Crystal; Symmetry; System; Functional; Remark; Result
slab model of the orthorhombic Pbcn HfO2 (111) surface (free-standing, 5 cation layers); -; indexed in a 4.9 × 5.7 × 5.2 Å basis, double-sided H2O adsorption, 4 per side per 48 Å² cell; r2SCAN+rVV10; "not checked against measurements; some molecules are loosely bound and turn easily; sensitive to the arrangement of H"; "effective coordination number in cation layer 1 (counted from the face with the higher vacuum level) 5.8; effective coordination number in cation layer 2 (counted from the face with the higher vacuum level) 5.9; effective coordination number in cation layer 3 (counted from the face with the higher vacuum level) 5.9; effective coordination number in cation layer 4 (counted from the face with the higher vacuum level) 5.9; effective coordination number in cation layer 5 (counted from the face with the higher vacuum level) 5.8"
4H-silicon carbide; -; Pt_C center, polytype 4H, quasicubic carbon site, 1×10^20 charge-neutral defects per cm³, mean over all directions; PBEsol (partly with r2SCAN force constants) + T-matrix and Boltzmann transport; "the same calculation in r2SCAN missed its lab check; from a small supercell, whose images affect the defect strongly"; "reduction of the lattice thermal conductivity at 300 K 75 %; added thermal resistivity at 300 K 7.1 m K/kW"
gas-phase reaction Se(SiMe3)2 → Se(SiMe3) + SiMe3; -; -; a collision-limit estimate on ωB97M-V//PBE0-D3(BJ); not checked against measurements; "log10 of an upper bound on the high-pressure rate constant in s⁻¹ (200 °C) -18.7; log10 of an upper bound on the high-pressure rate constant in s⁻¹ (300 °C) -12.0; log10 of an upper bound on the high-pressure rate constant in s⁻¹ (400 °C) -7.3"
the reaction Al(C2H5)3Cl* + ScCl2* → Al(C2H5)2Cl* + Sc(C2H5)Cl2* on Al/Sc-terminated Al3Sc(111); -; -; optB88-vdW//rev-vdW-DF2; "the same calculation in rev-vdW-DF2 missed its lab check; the saddle is only one stage's, and another may be higher; DFT didn't follow the whole path"; activation barrier from the separately adsorbed reactants 0.20 eV
gaseous W(O)Me2; -; name: dimethyloxotungsten; B2GP-PLYP-D3(BJ)//ωB97X-D3(BJ); not checked against measurements; anion vertical detachment energy 1.14 eV
Kr + La system (two neutral atoms in free space); -; lowest-lying state found, measured from the free-atom dissociation limit; scalar-relativistic MP2; "not checked against measurements; less sure, as one determinant describes the pair poorly"; interaction energy (2.2 Å apart) 4.406 eV
reaction Ta(CH3)* + H* → Ta* + CH4* on Si-terminated TaSi2(10-12); -; -; RPBE//rev-vdW-DF2; this method puts whole depositions too far uphill; reaction energy (each species adsorbed separately) 0.48 eV
a 3-atom Ir cluster on Cu(100); -; lowest form found, unreacted with the surface; RPBE; "the same calculation in r2SCAN+rVV10 missed its lab check; rests on an intact structure that is metastable against reacting with the surface"; "binding energy per atom against isolated adatoms (positive if bound) 0.76 eV; energy to detach one atom as an isolated adatom 1.39 eV; energy per atom relative to the bulk metal 1.47 eV; binding energy per atom against free atoms (positive if bound) 5.06 eV"
Nd-substituted polar orthorhombic HfO2 with Nd on 6.25% of cation sites and 1.56% of the O sites vacant to compensate it; -; single-domain (111) epitaxial film at +2% in-plane biaxial strain, single Hf30Nd2O63 SQS, 1 ∥ long axis, 3 ∥ polarization defined relative to the fluorite phase; r2SCAN+rVV10; not checked against measurements; "piezoelectric constant e33 -1.63 C/m²; piezoelectric constant e31 -2.77 C/m²; piezoelectric constant e32 -2.01 C/m²; piezoelectric constant e15 -0.45 C/m²; piezoelectric constant e24 0.60 C/m²"
IGZO (InGaZnO4); P2/m; V_O–Zn_Ga complex, no cation disorder, lowest-energy defect geometry at each charge; DD-r2SCAN; not checked against measurements; "relaxation volume (charge -1, Fermi level at the valence band top) -3.3 Å³; relaxation volume (charge -1, Fermi level at the conduction band bottom) -7.0 Å³; slope of the formation energy with tensile biaxial strain in the (001) plane (charge -1, Fermi level at the valence band top) 63 meV/%; slope of the formation energy with tensile strain under uniaxial stress along [100] (charge -1, Fermi level at the valence band top) 30 meV/%"
bare (110)-oriented molybdenum surface; -; C atom (bonded to 2 H and 2 C, and to Mo of the surface) of intact adsorbed butanal, at a coverage of 0.89/nm²; RPBE ΔSCF on r2SCAN+rVV10 geometries; its lab check passed, but had no case like this; core-level C 1s binding energy (from the Fermi level, calibrated to one measured line) 285.10 eV
Mo-for-Ta substitution in amorphous Ta75Si25; -; mean value over the sites sampled; PBEsol on r2SCAN geometries; "not checked against measurements; a learned potential made the glass"; substitution energy (against bulk Mo and bulk Ta) -0.14 eV
gas-phase dissociative electron attachment e⁻ + AlH3(NEtMe2) → AlH3⁻ + NEtMe2; -; -; r2SCAN-D4//ωB97X-D3(BJ); not checked against measurements; thermochemical threshold energy at 0 K 0.81 eV
clean C54-TiSi2(001); -; "surface Ti atom (bonded to H and 8 Si, and to Si of the adsorbate; level with the adsorbate-free surface's top heavy atom) beside reacted SiH2Cl2 (split into SiH2 (on Si and Ti) and 2 × Cl (on Ti)), at a coverage of 0.64/nm²"; RPBE ΔSCF on r2SCAN+rVV10 geometries; "its lab check passed, but had no case like this; the thin slab distorts; the surface is metastable, as it has a lower form; other products may be lower"; core-level Ti 2p3/2 binding-energy shift (relative to the substrate's own line) 0.43 eV
GaPtLa; Pnma; structure optimized with r2SCAN, axes chosen so that c > a > b; HSE06 + Boltzmann transport with a constant mean free path; "the same calculation in r2SCAN missed its lab check; the mean Hall coefficient's sign depends on the scattering that is assumed"; "ordinary weak-field Hall coefficient at 295 K (negative if electron-like) (field along a) 0.110 ×10⁻¹⁰ m³/C; ordinary weak-field Hall coefficient at 295 K (negative if electron-like) (field along b) -3.79 ×10⁻¹⁰ m³/C; ordinary weak-field Hall coefficient at 295 K (negative if electron-like) (field along c) -1.25 ×10⁻¹⁰ m³/C; ordinary weak-field Hall coefficient at 295 K (negative if electron-like) (averaged over directions) -1.65 ×10⁻¹⁰ m³/C"
Hf0.75Zr0.25O2:Al (12.5 cat%) in the monoclinic P21/c phase with compensating V_O on 3.12% of sites; -; fully relaxed Hf21Zr7Al4O62 supercell, one special quasi-random structure; DFT-r2SCAN; not checked against measurements; "shortest edge of the pseudocubic cell 5.099 Å; middle edge of the pseudocubic cell 5.104 Å; longest edge of the pseudocubic cell 5.325 Å"
GeH(GeH3)F-GeH3 + CH3COOOH reaction (aqueous Ge-Ge oxidation, cluster model of Ge); -; 1 M etchant, +3 explicit H2O, multi-step oxidation; ωB97M-V/SMD//B3LYP-D4; this method missed its lab check; "Gibbs energy of the reactant complex relative to the separated reactants (25 °C) 25.4 kJ/mol; Gibbs energy of the intermediate relative to the separated reactants (adduct, 25 °C) 61.3 kJ/mol; Gibbs energy of the second transition state relative to the separated reactants (Ge-O forms, Ge-Ge breaks and O-O breaks, 25 °C) 123.1 kJ/mol; Gibbs energy of the product complex relative to the separated reactants (25 °C) -352.2 kJ/mol"
vacuum-separated Hf0.5Zr0.5O2 (100) slab containing 6 cation planes and constructed from the antipolar orthorhombic structure (space group Pbca); -; orientation given for a 10.0 Å × 5.2 Å × 5.1 Å cell, alternating hafnium and zirconium planes, 2×1 lateral cell, bare surfaces; one-shot HSE06 on r2SCAN+rVV10 orbitals and geometries; not checked against measurements; "surface energy (mean of both faces) 1.65 J/m²; energy relative to the bulk monoclinic (P21/c) phase 511.0 meV per cation; energy of the crystal that it was cut from relative to the bulk monoclinic (P21/c) phase 54.8 meV per cation"
tetragonal perovskite BTO; -; B_Ba center; r2SCAN with HSE06 band edges + a hydrogenic model with r2SCAN's band mass; "the perfect host is probably unstable at 0 K; the host's gap is unsure; this method missed its lab check"; "transition level above valence band (+1/0) 3.31 eV; transition level below conduction band (+1/0) 0.00 eV"
CH3CHO* on Ir(211); -; -; detailed balance with unit sticking on RPBE//rev-vdW-DF2; the same calculation in rev-vdW-DF2 missed its lab check on binding energies; "log10 of the desorption rate constant in s⁻¹ (200 °C) 9.2; log10 of the desorption rate constant in s⁻¹ (300 °C) 10.7; log10 of the desorption rate constant in s⁻¹ (400 °C) 11.6"
NbOI2-type NbOBr2 monolayer; -; biaxial strain: +4%, polarization reversal: uniform, lattice: fixed; r2SCAN+rVV10; not checked against measurements; switching barrier 170.38 meV per 8-atom cell
gas-phase reaction Rh(MeCp)(CO)2 + NH3 → Rh(NH2)(CO)2 + MeCpH; -; -; ωB97M-V//PBE0-D3(BJ); "not checked against measurements; the saddle lies below the separated products; the barrier from the reactants' complex may be much higher"; "activation enthalpy at 298 K (one step, from separated reactants) 130.2 kJ/mol; Gibbs energy of activation at 298 K and 1 bar (one step, from separated reactants) 174 kJ/mol; Gibbs energy of activation at 500 K and 1 bar (one step, from separated reactants) 206 kJ/mol; Gibbs energy of activation at 700 K and 1 bar (one step, from separated reactants) 237 kJ/mol"
Zr(NEtMe)4 adsorbed on fluorinated wurtzite ZnO(10-10), with 11.9 F per nm²; -; coverage 0.50 per nm², intact; r2SCAN+rVV10; "the surface is metastable, as it has a lower form; a bond of the surface opens"; "shortest bond from adsorbate Zr to surface F 2.20 Å; shortest bond from adsorbate N to surface Zn 1.95 Å; largest change in Zr-N bond length on adsorption 0.223 Å; largest change in C-N bond length on adsorption 0.033 Å"
Y-substituted polar orthorhombic HfO2 with Y on 6.25% of cation sites and 1.56% of the O sites vacant to compensate it; -; (001) film, biaxial strain ε = 0%, one quasi-random cation arrangement in a Hf30Y2O63 cell; r2SCAN+rVV10; -; "mean Bader charge of Y 2.24 e; mean Bader charge of Hf 2.73 e; mean Bader charge of O -1.37 e"